DFT results

Crystal; Space group; System; Functional; Remark; γ_surf [J m-2]; expt.
(100)-oriented beta-K2SO4-type thallium selenate surface; -; -; r²SCAN; perhaps lowered by a distortion; 0.1; -
Ta3Cr3N; Fd-3m; (311) surface; r²SCAN+rVV10; -; 3.4; -
(11-1)-oriented Bi2TeSe6 surface; No. 12; -; r²SCAN+D4; perhaps lowered by a distortion; 0.1; -
(10-11)-oriented V5P3N surface; No. 193; -; r²SCAN; -; 1.5; -
(010)-oriented Cu2HgSiSe3S surface; No. 8; -; r²SCAN; -; 0.5; -
(10-13)-oriented LaMgNi2Ge2 surface; No. 164; no spin; r²SCAN; -; 1.2; -
(031)-oriented YCoNi surface; No. 74; -; r²SCAN; -; 1.6; -
Ru2IrO6; P321; (0001) surface; r²SCAN; -; 1.6; -
Zr3Zn3C; Fd-3m; (111) surface; r²SCAN; -; 1.8; -
(211)-oriented Th2Al surface; No. 140; -; r²SCAN+rVV10; -; 1.4; -
(210)-oriented HfVP surface; No. 62; -; r²SCAN; -; 2.1; -
NbSi; Pnma; (210) surface; r²SCAN+rVV10; -; 1.6; -
(110)-oriented Pt2Cd surface; No. 227; -; r²SCAN+rVV10; -; 1.4; -
(001)-oriented LiBaB3S6 surface; No. 9; -; r²SCAN; may be polar; 0.2; -
(10-11)-oriented Ba7Sr8LaO16 surface; No. 166; -; r²SCAN; -; 0.6; -
(20-1)-oriented Ag8Cd4PdGe3Te12Se4 surface; No. 8; -; r²SCAN+rVV10; -; 0.4; -
SiO2 (silica); No. 72; (001) surface; r²SCAN; -; 2.0; SiO2 (phase not stated): mean surface energy = 0.2577 J/m² (powder, filler surface in air, sum of dispersion and polar components, gravimetric wetting measurement)
Cd2Sb2O7; Fd-3m; (211) surface; r²SCAN; -; 1.8; -
CuSO4 (copper sulfate); No. 62; (021) surface; r²SCAN; -; 0.5; -
ThAuAl2; Cmcm; (112) surface; r²SCAN; -; 1.1; -
NiCuAl; P3m1; (0001) surface, no spin; r²SCAN; -; 2.0; -
(10-11)-oriented InGeO2 surface; No. 166; -; r²SCAN; perhaps lowered by a distortion; 0.4; -
TiO(SO4) (titanyl sulfate); No. 15; (111) surface; r²SCAN+rVV10; perhaps lowered by a distortion; 0.8; -
Rh4GaGe3; R3; (21-31) surface; r²SCAN; -; 1.4; -
In2HfF6; P-3m1; (10-12) surface; r²SCAN; -; 0.1; -
(11-2)-oriented Cu2ZnGeTe3S surface; No. 8; -; r²SCAN+rVV10; -; 0.6; -
(100)-oriented Gd11InAl20O48 surface; No. 22; -; r²SCAN; -; 1.7; -
Ti4TaV; C2/m; (101) surface; r²SCAN; -; 2.0; -
(010)-oriented ThFe3Al2 surface; No. 65; -; r²SCAN; -; 1.8; -
(105)-oriented T′-lanthanum cuprate surface; No. 139; -; r²SCAN; may be polar; 1.0; -
tulameenite (FePt2Cu); -; (101) surface; r²SCAN; -; 2.1; -
(10-10)-oriented ScNiSn surface; No. 190; no spin; r²SCAN; -; 1.5; -